Calculated properties

In₆GaP₄As₃ [R3m] by r2SCAN => V/N 26 Å³ per atom
TiGeO₄ [I4̄m2] by r2SCAN => V/N 11 Å³ per atom
Na₂MgSnBr₆ [R3] by vdW-DF => V/N 32 Å³ per atom
RuAl₅ [P2/m] by PBEsol => V/N 15 Å³ per atom